crystal, space group, system, theory, Bader charge of Ar [e], Bader volume of Ar [Å³]
Ti5Si3, P63/mcm, "Ar trapped at a vacancy of Si, Ar next to 8 Ti", r2SCAN, -0.42, 17.0